Simulation summary

We ran DFT (PBEsol) on a sheet of NbW3S8 (-2.4% uniaxial strain along a shortest lattice vector) and found that its calculated energy gap is 0.00 eV.
When tungsten disulfide in P6_3/mmc (uniaxial [11-20] strain of -1%) is calculated with LDA (VWN), the calculated energy gap is 0.81 eV. In experiments on unstrained WS2 (layer-type, P63/mmc), the band gap is 1.35 eV.